When Sc$_{4}$HfN$_{5}$ (scandium hafnium nitride) in Immm is calculated with r²SCAN, the volume per atom is 11.4 Å^3/atom.
When the (11$\bar{1}$) surface of PdSeO$_{4}$ in C2/c (terminated by O (out of SeO$_{2}$) over SeO (out of SeO$_{2}$) and O, from the bulk band edges) is calculated with r²SCAN, the E$_{vac}$ − E$_{VBM}$ is 7.17 eV.
We ran HSE06 on F on O's site in La2O2(SO4) in C2/c (site 8f at 0.25 0.49 0.62) and found that its (0/+) level relative to the valence band maximum is 6.00 eV, its (0/+) level's depth below the conduction band minimum is 0.79 eV, its (-/0) level relative to the valence band maximum is 6.40 eV and its (-/0) level's depth below the conduction band minimum is 0.39 eV.
We ran r2SCAN+rVV10 on the (110) surface of BaBi$_{3}$ intermetallic in Pm$\bar{3}$m (terminated by BaBi over 2 Bi and, on the other side, terminated by 2 Bi over BaBi) and found that its average surface formation energy is 0.57 J m-2 and its average tensile surface stress (τ$_{11}$ + τ$_{22}$)/2 is 0.2 N/m.
When BaMo$_{2}$O$_{3}$(PO$_{4}$)(P$_{2}$O$_{7}$) in Cc is calculated with r2SCAN+U, the total magnetic moment per atom is 0.05 μ_B/atom.
We ran r2SCAN with HSE06 band edges on a substitutional Na impurity at the Sr site (NaSr) in Li$_{4}$SrP$_{2}$ (lithium strontium phosphide) in R$\bar{3}$m (at the allowed chemical potentials that minimize its formation energy) and found that its defect formation energy with E$_{F}$ halfway between the VBM and CBM is 0.18 eV.
When the (120) surface of wurtzite-stannite Cu$_{2}$MnGeS$_{4}$ (terminated by CuS over MnS and S) is calculated with r²SCAN, the isotropic surface stress f (tensile positive) is -0.1 N/m.
We ran PBE0 on the complex formed by a substitutional C impurity at the Si site and a substitutional Hf impurity at the Si site (CSi–HfSi) in low quartz (SiO$_{2}$) (remark: C_Si–Hf_Si(-2) can rearrange into a lower defect; C_Si–Hf_Si(-2) has rearranged away from the named sites; the host may rearrange around C_Si–Hf_Si(-2); C_Si–Hf_Si can rearrange into a lower defect; some electrons of C_Si(-2) may be the host's own; the host may rearrange around C_Si(-2)) and found that its E$_{b}$ for $\mathrm{C_{Si}}^{2-}$ + $\mathrm{Hf_{Si}}^{0}$ ⇌ ($\mathrm{C_{Si}}$-$\mathrm{Hf_{Si}}$)$^{2-}$ (energy released on pairing) is 2.42 eV.
We ran r2SCAN+rVV10 on the (10-11) surface of Cs6K3AlSb4 in P63/mmc (ending in half a plane of K over half a plane of Sb, half a plane of K and Cs, from the bulk band edges) and found that its electron affinity (EA) is 1.36 eV.
When the complex formed by a substitutional C impurity at the O site and a missing O atom (CO–VO) in monoclinic HfO$_{2}$ in P2$_{1}$/c is calculated with PBE0 (remark: C_O–v_O(+6) may not be converged), the (4+/6+) level relative to the valence band maximum is 2.74 eV.
When a missing Ge atom (VGe) in ordered Ge$_{0.1875}$Si$_{0.8125}$ in P1 (Wyckoff position 1a at (0.5, 0.82, 0.06), chemical potentials most favourable to the defect) is calculated with r2SCAN with HSE06 band edges (remark: further charges may be stable), the defect formation energy with E$_{F}$ halfway between the VBM and CBM is 3.68 eV.
When a missing S atom (VS) in ScPSe$_{3}$S in P$\bar{1}$ (at the allowed chemical potentials that minimize its formation energy) is calculated with r2SCAN+rVV10 with HSE06 band edges (remark: further charges may be stable), the defect formation energy with E$_{F}$ halfway between the VBM and CBM is 1.08 eV.